Computed values

- SnO<sub>2</sub> glass, C<sub>O</sub>, averaged over sites: HSE06 (remark: this method failed its lab check; a learned potential made the glass; often metastable) transition level above valence band (+2/0) 2.87 eV, transition level below conduction band (+2/0) -0.56 eV
- amorphous In73Si27 oxide: r²SCAN+rVV10 (remark: a learned potential made the glass) mean Born charge (In) 3.26 e, mean Born charge (O) -1.99 e, mean Born charge (Si) 3.25 e
- Ni-Zn glass (35 at.% Zn, balance Ni): r²SCAN (remark: a learned potential made the glass; some cells are partly ordered) harmonic heat capacity (100 K) 0.243 J/(g K), harmonic heat capacity (150 K) 0.315 J/(g K), harmonic heat capacity (200 K) 0.351 J/(g K), harmonic heat capacity (250 K) 0.370 J/(g K), harmonic heat capacity (300 K) 0.381 J/(g K), harmonic heat capacity (400 K) 0.393 J/(g K)
- Fe-P-Co glass (23 at.% P and 10 at.% Co, balance Fe): r²SCAN (remark: a learned potential made the glass) density 7.181 g/cm³, mean coordination 12.225, mean bond length 2.548 Å, formation energy -0.141 eV/atom
- amorphous Hf51La37Ti12 oxide: r²SCAN+rVV10 (remark: a learned potential made the glass) electronic dielectric constant 4.31, static dielectric constant 22.8
- silicon aluminum oxide glass (Si<sub>0.58</sub>Al<sub>0.42</sub>O<sub>1.79</sub>): a learned potential density 2.404 g/cm³, number density 71.789 atoms/nm³, mean coordination of the cations 4.095
- Zr-Cu-Ta-P glass (31 at.% Cu, 19 at.% Ta and 18 at.% P, balance Zr): r²SCAN (remark: a learned potential made the glass) harmonic heat capacity (100 K) 0.175 J/(g K), harmonic heat capacity (150 K) 0.220 J/(g K), harmonic heat capacity (200 K) 0.242 J/(g K), harmonic heat capacity (250 K) 0.254 J/(g K), harmonic heat capacity (300 K) 0.262 J/(g K), harmonic heat capacity (400 K) 0.270 J/(g K)
- ITO glass (In:Sn = 59:41): r²SCAN (remark: a learned potential made the glass) static dielectric constant 16.010
- Te-Ge glass (33 at.% Ge, balance Te): r²SCAN+rVV10 (remark: a learned potential made the glass) harmonic heat capacity (100 K) 0.181 J/(g K), harmonic heat capacity (150 K) 0.203 J/(g K), harmonic heat capacity (200 K) 0.213 J/(g K), harmonic heat capacity (250 K) 0.218 J/(g K), harmonic heat capacity (300 K) 0.221 J/(g K), harmonic heat capacity (400 K) 0.224 J/(g K)
- Fe-B-Zr glass (26 at.% B and 6 at.% Zr, balance Fe): r²SCAN (remark: a learned potential made the glass; this method failed its lab check) vibrational thermal conductivity at 300 K 0.81 W/(m K)
- La-Al-O glass (cation ratio La:Al = 61:39): r²SCAN+rVV10 (remark: a learned potential made the glass) harmonic heat capacity (100 K) 0.184 J/(g K), harmonic heat capacity (150 K) 0.266 J/(g K), harmonic heat capacity (200 K) 0.327 J/(g K), harmonic heat capacity (250 K) 0.371 J/(g K), harmonic heat capacity (300 K) 0.404 J/(g K), harmonic heat capacity (400 K) 0.446 J/(g K)
- silicon magnesium oxide glass (Si<sub>0.9</sub>Mg<sub>0.1</sub>O<sub>1.9</sub>): r²SCAN+rVV10 (remark: a learned potential made the glass) mean Born charge (Mg) 1.97 e, mean Born charge (O) -1.63 e, mean Born charge (Si) 3.22 e